Simulation summary

monoclinic HfO₂ (P2₁/c, #14), substitutional Al impurity at the Hf site paired with a substitutional Si impurity at the Hf site, charge 0, spin 1/2, about C1 symmetry, nucleus: Hf with 7 O at 2.05 to 2.20 Å, 2.2 Å from the atom with the most spin by PBEsol on HSE06 geometries (remark: a lower, rearranged state exists; the isotropic part lacks core polarization) => isotropic ¹⁷⁷Hf hyperfine coupling a -14.3 MHz, axial ¹⁷⁷Hf hyperfine coupling b (A∥ = a + 2b) -0.69 MHz